We ran SevenNet-l3i5+D3(BJ) (machine-learned potential) on orthorhombic B₄Se₄ClF₃ [Amm2] and found that its E_form is -0.98 eV atom⁻¹.

When tetragonal HgSe [P4₂/mnm] is calculated with mBEEF, the E_form is -0.18 eV atom⁻¹. In the lab, HgSe (sphalerite, F-43m) shows a formation enthalpy of -58.6 kJ/mol.